{"compound": "PbMoO3", "space_group": "Pm-3m", "system": "at 20 GPa", "method": "optB88-vdW", "average volume per atom [A^3/atom]": 12.0}
{"compound": "Ta4MoS8", "space_group": "P-3m1", "system": "+1.5% uniaxial strain along [0001]", "method": "PBE+D3(BJ)", "DOS near E_F (about ±0.4 eV) [states/eV per atom]": 0.487, "energy difference ΔE with respect to the unstrained lattice [meV per atom]": 0.722, "longitudinal stress in uniaxial tension (+) or compression (−) [GPa]": 1.002}
{"compound": "Sn4S4SeTe3", "space_group": "R3m, No. 160", "method": "PET-MAD-S 1.6 (machine-learned potential)", "C44 [GPa]": 16.48, "ν_VRH": 0.309, "longitudinal acoustic velocity (polycrystalline average) [km s⁻¹]": 3.382, "shear sound speed (polycrystalline) [km s⁻¹]": 1.776, "Debye characteristic temperature from elastic data [K]": 194.3}
{"compound": "Li2AgBi", "space_group": "Cmcm, No. 63", "method": "PBE", "lowest zone-centre optic mode frequency (negative when imaginary) [1/cm]": 15.30}
{"compound": "TaVSe5", "space_group": "I4mm, No. 107", "method": "LDA", "DOS near E_F (about ±0.2 eV) [states/eV per atom]": 0.645, "maximum local spin moment [Bohr magnetons]": 0.000}
{"compound": "MnTe", "space_group": "P63/mmc, No. 194", "system": "at 4 GPa", "method": "PBEsol", "volumetric strain [%]": -9.918}
{"compound": "SnGe3Se4", "space_group": "Pm", "method": "LDA", "remark": "doubtful: it includes the strain energy of another functional's geometry", "enthalpy of formation [eV/atom]": -0.24}
{"compound": "CuZn3Sn2", "space_group": "Pmm2, No. 25", "system": "+1% biaxial strain in the (100) plane", "method": "LDA", "DOS near E_F (about ±0.2 eV) [states/eV per atom]": 0.292, "⟨σ_∥⟩ (tension positive) [GPa]": 1.721}
{"compound": "ordered W0.75Mo0.25O3", "space_group": "Pmm2, No. 25", "system": "+2.4% uniaxial strain along [010]", "method": "PBE", "remark": "doubtful", "harmonic mean of the directional hole effective masses [m_e]": 1.710}
{"compound": "HfTiV2Se8", "space_group": "Cmm2", "method": "r2SCAN", "net magnetization [Bohr magnetons per atom]": 0.19}
{"compound": "Pb2HfSnO6", "space_group": "P4/mmm", "method": "PBE", "average electron effective mass [m_e]": 0.31}
{"compound": "θ-TaN", "method": "PBE", "remark": "without LO-TO splitting", "highest-frequency Γ mode without LO–TO splitting [1/cm]": 532}
{"compound": "B1 NbC", "method": "LDA", "theoretical density [g/cc]": 8.017, "average nearest-neighbor distance [Å]": 2.215, "cell parameter a [Å]": 4.430, "mean distance d_avg of the 6 nearest atoms from the C site [Å]": 2.215, "lab value": "density = 7.82 g/cm³ (face-centred cubic), a = 4.461 Å (γ, fcc (rock-salt))"}
{"compound": "cubic Rb3Bi", "system": "+1.5% uniaxial strain along [111], other dimensions held", "method": "PBE+D3", "energy difference ΔE with respect to the unstrained lattice [meV per atom]": 0.607, "longitudinal stress in uniaxial tension (+) or compression (−) [GPa]": 0.291}
{"compound": "Ba4InNbO8", "space_group": "C2/m", "system": "+3% biaxial strain in the (100) plane", "method": "MACE-MPA-0 (machine-learned potential)", "average volume per atom [A^3/atom]": 17.9}
{"compound": "VSe2", "system": "free-standing 2D crystal", "method": "PBE", "workfunction [eV]": 4.99}
{"compound": "ScLu2AlO6", "space_group": "P-6m2, No. 187", "method": "PBE", "C13 [GPa]": 120.6, "C33 [GPa]": 249.0, "C44 [GPa]": 97.54, "ν_VRH": 0.300, "longitudinal acoustic velocity (polycrystalline average) [km s⁻¹]": 6.250, "shear sound speed (polycrystalline) [km s⁻¹]": 3.343}
{"compound": "cubic perovskite KGeI3", "method": "PBEsol", "remark": "doubtful: the gap is so narrow that the bands may be inverted", "harmonic mean of the directional hole effective masses [m_e]": 0.020}
{"compound": "Gd3Ni4Si4", "space_group": "Immm, No. 71", "method": "PBE+U", "cell parameter a [Å]": 4.077, "lattice parameter b [Å]": 6.598, "unit-cell parameter c [Å]": 13.44}
{"compound": "ordered InP0.5As0.5", "space_group": "P3m1, No. 156", "method": "HSE06", "calculated E_gap [eV]": 0.67}
{"compound": "NbReS2Se2", "space_group": "P3m1, No. 156", "method": "SevenNet-l3i5 (machine-learned potential)", "remark": "doubtful: it includes the strain energy of another functional's geometry", "enthalpy of formation [eV/atom]": -0.55}
{"compound": "RuBi2", "space_group": "Pnnm", "method": "PBEsol", "compression modulus [GPa]": 106}
{"compound": "BaPbHf2O6", "space_group": "Cm, No. 8", "method": "PBEsol", "remark": "doubtful: it relaxed to a cell whose proportions differ from the given one's by over 8%", "average volume per atom [A^3/atom]": 14.4}
{"compound": "KBBF (KBe2BO3F2)", "space_group": "R32", "system": "-2.25% biaxial strain in the (0001) plane, other dimensions held", "method": "PBE", "harmonic mean of the directional hole effective masses [m_e]": 2.021, "energy difference ΔE with respect to the unstrained lattice [meV per atom]": 11.97, "⟨σ_∥⟩ (tension positive) [GPa]": -6.682}
{"compound": "Fe3CoNi2", "space_group": "P4/mmm", "system": "-1% biaxial strain in the (001) plane", "method": "MEAM (force field)", "average volume per atom [A^3/atom]": 11.4}
{"compound": "ordered In0.75Al0.25As", "space_group": "R3m, No. 160", "method": "PBEsol", "theoretical density [g/cc]": 5.191, "average nearest-neighbor distance [Å]": 2.564, "cell parameter a [Å]": 4.234, "unit-cell parameter c [Å]": 41.49, "average first-shell bond length around the As site [Å]": 2.590}
{"compound": "Ga2O2Se", "space_group": "I4/mmm, No. 139", "method": "WC", "DOS near E_F (about ±0.2 eV) [states/eV per atom]": 0.188}
{"compound": "defect chalcopyrite CdGa2Se4", "system": "-3% biaxial strain in the (001) plane", "method": "HSE06@PBE", "calculated minimum vertical band gap [eV]": 2.235, "lab value": "unstrained CdGa2Se4 (thiogallate, I-4): smallest direct gap = 2.32 eV (300 K, allowed transition, optical)"}
{"compound": "SnSi5C3Ge3", "space_group": "P3m1, No. 156", "system": "+0.5% uniaxial strain along [0001]", "method": "PBE", "mean lateral strain ε_lat [%]": -0.081}
{"compound": "Bi2Sb2S3Te3", "space_group": "Cm, No. 8", "method": "LDA", "average volume per atom [A^3/atom]": 27.9}
{"compound": "TiPt", "space_group": "R-3m, No. 166", "method": "PBE", "theoretical density [g/cc]": 12.64, "average nearest-neighbor distance [Å]": 2.765, "cell parameter a [Å]": 2.891, "unit-cell parameter c [Å]": 13.22, "shortest interatomic distance involving Pt [Å]": 2.765}
{"compound": "TaNbP4", "space_group": "Cm", "system": "+0.75% uniaxial strain along [100]", "method": "PET-OMat-S (machine-learned potential)", "energy difference ΔE with respect to the unstrained lattice [meV per atom]": 0.728, "longitudinal stress in uniaxial tension (+) or compression (−) [GPa]": 1.923}